First-principles data

crystal; symmetry; system; theory; remark; substitution energy E_sub [eV]
Al₃InPAs₃; Pmm2; Pb(In), 1 out of 4; PBEsol; -; 1.42
HgCd₄S₃Te₂; Cm; Se(Te) (next to 2 Cd and 2 Hg), 1 out of 6; mBEEF; doubtful: it includes the strain energy of another functional's geometry; -0.19
PdSe; P4₂/m; Hf(Pd) (site 1 of 3), 1 out of 16; r2SCAN; -; -2.47
Al₁₆Ir₇Ti₆; Fm3̄m; Pd(Ir) (site 1 of 2), 1 out of 7; HSE06; -; 0.03